DFT results

Crystal & Space group & System & Method & Remark & Result \\
\hline
amorphous Al2O3 with 7.2 F per nm² & - & O atom (bonded to C) of intact adsorbed CoCp(CO)2, coverage 0.90 per nm² & r²SCAN+rVV10 & one small patch, and a learned potential made the glass; the surface is metastable, as it has a lower form; a bond of the surface opens & bond length O-C 1.15 Å; height above the adsorbate-free surface's top heavy atom 0.8 Å \\
pristine RuAl (110) facet & - & O atom (bonded to C and Si, and to Ru of the surface) of intact adsorbed Si(OEt)4, coverage 1.00 per nm² & r²SCAN+rVV10 & at best metastable, as a reacted form is lower & bond length O-C 1.43 Å; bond length O-Si 1.72 Å; bond length O-Ru (to the surface) 2.23 Å; height above the adsorbate-free surface's top heavy atom 2.3 Å \\
F-terminated m-HfO2(-111) (18.3 F nm⁻²) & - & O atom (bonded to C, and to Hf of the surface) of intact adsorbed HCOOH, coverage 0.76 per nm² & r²SCAN+rVV10 & the surface is metastable, as it has a lower form; a bond of the surface opens & bond length O-C 1.23 Å; bond length O-Hf (to the surface) 2.20 Å; height above the adsorbate-free surface's top heavy atom 0.0 Å \\
Si(100)-(2×1), with one F on each dimer atom & - & O atom (in C7H5CoO2; bonded to C) of reacted CoCp(CO)2 (inserted into a surface Si-Si bond), coverage 0.85 per nm² & r²SCAN+rVV10 & other products may be lower & bond length O-C 1.15 Å; height above the adsorbate-free surface's top heavy atom 1.5 Å \\
pristine TiN (100) facet & - & O atom (in CHO2; bonded to C, and to Ti of the surface; one of 2 alike) of reacted HCOOH (split into CHO2 (on Ti) and H (on N)), coverage 0.86 per nm² & r²SCAN+rVV10 & other products may be lower & bond length O-C 1.26 Å; bond length O-Ti (to the surface) 2.14 Å; height above the adsorbate-free surface's top heavy atom 2.1 Å \\
silanol-terminated SiO2 (α-cristobalite, (101) face) with 4.9 single ≡Si–OH sites per nm² & - & O atom (bonded to C and Al; accepting 2 H bonds from O) of intact adsorbed AlMe2(OiPr), coverage 0.61 per nm² & r²SCAN+rVV10 & - & bond length O-C 1.45 Å; bond length O-Al 1.79 Å; shortest hydrogen-bond length from H to its acceptor (accepted from O) 1.63 Å; height above the adsorbate-free surface's top heavy atom 1.3 Å \\
β-Si3N4(0001) surface with 6.0 NH2 and 6.0 NH groups per nm² & - & O atom (bonded to C and Hf; accepting an H bond from N; one of 4 alike) of intact adsorbed Hf(OMe)4, coverage 0.67 per nm² & r²SCAN+rVV10 & - & bond length O-C 1.41 Å; bond length O-Hf 2.00 Å; hydrogen-bond length from H to its acceptor (accepted from N) 2.00 Å; height above the adsorbate-free surface's top heavy atom 1.7 Å \\
(2×2)-O/Ru(0001) (0.25 ML, hcp hollow) & - & O atom (bonded to C and Si, and to Ru of the surface; one of 2 alike) of intact adsorbed Si(OEt)4, coverage 0.99 per nm² & r²SCAN+rVV10 & - & bond length O-C 1.45 Å; bond length O-Si 1.64 Å; bond length O-Ru (to the surface) 2.49 Å; height above the adsorbate-free surface's top heavy atom 1.4 Å \\
clean NiSi(010) (Pnma setting, b the shortest axis) & - & O atom (in CO; bonded to C) of reacted Cr(CO)6 (split into C5CrO5 (on Ni and Si) and CO (on Ni)), coverage 0.89 per nm² & r²SCAN+rVV10 & the thin slab distorts; the surface is metastable, as it has a lower form; other products may be lower & bond length O-C 1.14 Å; height above the adsorbate-free surface's top heavy atom 2.9 Å \\
amorphous InGaZnO4 with 6.9 OH per nm² & - & O atom (bonded to C; accepting an H bond from O) of intact adsorbed CO2, coverage 0.86 per nm² & r²SCAN+rVV10 & one small patch, and a learned potential made the glass; the surface is metastable, as it has a lower form; at best metastable, as a reacted form is lower; a bond of the surface opens & bond length O-C 1.22 Å; hydrogen-bond length from H to its acceptor (accepted from O) 1.78 Å; height above the adsorbate-free surface's top heavy atom 1.4 Å \\
Mo(110) (clean surface) & - & O atom (bonded to C, and to 2 Mo of the surface) of intact adsorbed MeCHO, coverage 0.89 per nm² & r²SCAN+rVV10 & - & bond length O-C 1.43 Å; shortest bond length O-Mo (to the surface) 2.08 Å; longest bond length O-Mo (to the surface) 2.19 Å; height above the adsorbate-free surface's top heavy atom 1.7 Å \\
gaseous tris(acetylacetonato)iridium (Ir(acac)3) & - & O atom (bonded to C and Ir; one of 6 alike), isolated molecule & r²SCAN+rVV10 & - & bond length O-C 1.28 Å; bond length O-Ir 2.00 Å \\
hydroxylated anatase TiO2(001) at a terminal OH coverage of 4.7 nm⁻² & - & O atom (in C9H21O6Ti; bonded to C and O; accepting an H bond from O) of the adsorbed product of the step O-Ti(OiPr)3* + O3 → O-Ti(OiPr)2(OCMe2-OOOH)* (earlier: Ti(OiPr)4 binds at O-H and loses OiPr as iPrOH), coverage 0.78 per nm² & r²SCAN+rVV10 & the real surface's full reconstruction is left out; the product may have lower forms & bond length O-C 1.43 Å; bond length O-O 1.52 Å; hydrogen-bond length from H to its acceptor (accepted from O) 1.77 Å; height above the adsorbate-free surface's top heavy atom 2.6 Å \\
Ir(111) surface with a 1/4 ML (2×2) oxygen overlayer in fcc hollow sites & - & O atom (in C4H10AlO; bonded to C and Al, and to Ir of the surface) of reacted AlMe2(OiPr) (split into C4H10AlO (on Ir and O) and CH3 (on O)), coverage 0.98 per nm² & r²SCAN+rVV10 & other products may be lower & bond length O-C 1.44 Å; bond length O-Al 1.79 Å; bond length O-Ir (to the surface) 2.15 Å; height above the adsorbate-free surface's top heavy atom 0.9 Å \\
clean C54 TiSi2(001) surface & - & O atom (bonded to C, and to Ti of the surface) of intact adsorbed acetylacetone (enol), coverage 0.64 per nm² & r²SCAN+rVV10 & the thin slab distorts; the surface is metastable, as it has a lower form & bond length O-C 1.32 Å; bond length O-Ti (to the surface) 1.87 Å; height above the adsorbate-free surface's top heavy atom 2.0 Å \\
gaseous tris(acetylacetonato)rhodium (Rh(acac)3) & - & O atom (bonded to C and Rh; one of 6 alike), isolated molecule & r²SCAN+rVV10 & - & bond length O-C 1.27 Å; bond length O-Rh 2.00 Å \\
gaseous pentacarbonyliron (Fe(CO)5) & - & O atom (bonded to C; the higher in binding energy of 2 such; one of 2 alike), isolated molecule & r²SCAN+rVV10 & - & bond length O-C 1.14 Å \\
pristine NiAl (110) facet & - & O atom (in C5MoO5; bonded to C; one of 5 alike) of reacted Mo(CO)6 (split into C5MoO5 (on Al and Ni) and CO (on Ni)), coverage 1.08 per nm² & r²SCAN+rVV10 & other products may be lower & bond length O-C 1.15 Å; height above the adsorbate-free surface's top heavy atom 3.2 Å \\
bare monoclinic ZrO2(-111) & - & O atom (bonded to C, and to Zr of the surface; accepting an H bond from O) of intact adsorbed hexafluoroacetylacetone (enol), coverage 0.75 per nm² & r²SCAN+rVV10 & at best metastable, as a reacted form is lower & bond length O-C 1.30 Å; bond length O-Zr (to the surface) 2.13 Å; hydrogen-bond length from H to its acceptor (accepted from O) 2.14 Å; height above the adsorbate-free surface's top heavy atom 1.0 Å \\
gaseous triisopropoxoaluminium (Al(OiPr)3) & - & O atom (bonded to C and Al; one of 3 alike), isolated molecule & r²SCAN+rVV10 & - & bond length O-C 1.42 Å; bond length O-Al 1.69 Å \\
Al(111) (clean surface) & - & O atom (in CO; bonded to C) of the adsorbed product of the step Mo(CO)6 → Mo(CO)5* + CO*, coverage 0.91 per nm² & r²SCAN+rVV10 & the product may have lower forms & bond length O-C 1.14 Å; height above the adsorbate-free surface's top heavy atom 3.2 Å \\
pristine MgO (100) facet & - & O atom (in CHO2; bonded to C, and to Mg of the surface; accepting an H bond from O; one of 2 alike) of reacted HCOOH (split into CHO2 (on Mg) and H (on O)), coverage 0.71 per nm² & r²SCAN+rVV10 & other products may be lower & bond length O-C 1.25 Å; bond length O-Mg (to the surface) 2.08 Å; hydrogen-bond length from H to its acceptor (accepted from O) 2.24 Å; height above the adsorbate-free surface's top heavy atom 2.2 Å \\
bare cubic TaN(100), distorted & - & O atom (in CHO2; bonded to C, and to Ta of the surface; one of 2 alike) of reacted HCOOH (split into CHO2 (on Ta) and H (on N)), coverage 0.65 per nm² & r²SCAN+rVV10 & the thin slab distorts; the surface is metastable, as it has a lower form; other products may be lower & bond length O-C 1.26 Å; bond length O-Ta (to the surface) 2.15 Å; height above the adsorbate-free surface's top heavy atom 1.5 Å \\
AlN(0001) with NH2 (θ = 3/4) and NH3 (θ = 1/4) coadsorbed on separate top-layer Al atoms & - & O atom (in C2H3O2, which has no bond to the surface; bonded to C; accepting 2 H bonds from N; one of 2 alike) of reacted acetic acid (split into C2H3O2 (with no bond to the surface) and H (on N)), coverage 1.00 per nm² & r²SCAN+rVV10 & the slab has an unscreened polarization field; other products may be lower & bond length O-C 1.25 Å; shortest hydrogen-bond length from H to its acceptor (accepted from N) 2.01 Å; height above the adsorbate-free surface's top heavy atom 2.3 Å \\
4H-carborundum & No. 186 & oxygen-oxygen pair (O_i–O_i), 4H polytype, charge 0, Cs symmetry & PBEsol at r²SCAN's lattice & - & bond length O-C (the shortest at the defect) 1.389 Å; bond length O-C (the 2nd shortest at the defect) 1.419 Å \\
(0001)-oriented wurtzite-phase ZnO, surface-hydroxylated to 5.6 bridging OH groups/nm² & - & O atom (bonded to C, and to Zn of the surface) of intact adsorbed acetic acid, coverage 0.92 per nm² & r²SCAN+rVV10 & the slab has an unscreened polarization field; at best metastable, as a reacted form is lower; a bond of the surface opens & bond length O-C 1.32 Å; bond length O-Zn (to the surface) 1.93 Å; height above the adsorbate-free surface's top heavy atom 0.6 Å \\
H/Si0.5Ge0.5(100)-(2×1) with two H per dimer, one on each atom & - & O atom (in CO; bonded to C) of reacted CO (inserted into a surface Ge-Si bond), coverage 0.82 per nm² & r²SCAN+rVV10 & one random arrangement of the alloy; other products may be lower & bond length O-C 1.20 Å; height above the adsorbate-free surface's top heavy atom 2.3 Å \\
gaseous tetraethoxotitanium (Ti(OEt)4) & - & O atom (bonded to C and Ti; one of 4 alike), isolated molecule & r²SCAN+rVV10 & - & bond length O-C 1.40 Å; bond length O-Ti 1.80 Å \\
Rh(111) (clean surface) & - & O atom (in C4H10AlO; bonded to C and Al, and to Rh of the surface) of reacted AlMe2(OiPr) (split into C4H10AlO (on Rh) and CH3 (on Rh)), coverage 1.01 per nm² & r²SCAN+rVV10 & other products may be lower & bond length O-C 1.43 Å; bond length O-Al 1.78 Å; bond length O-Rh (to the surface) 2.15 Å; height above the adsorbate-free surface's top heavy atom 2.2 Å \\
W(110) (clean surface) & - & O atom (bonded to C, and to W of the surface) of intact adsorbed Mo(CO)6, coverage 0.88 per nm² & r²SCAN+rVV10 & at best metastable, as a reacted form is lower & bond length O-C 1.28 Å; bond length O-W (to the surface) 2.11 Å; height above the adsorbate-free surface's top heavy atom 2.2 Å \\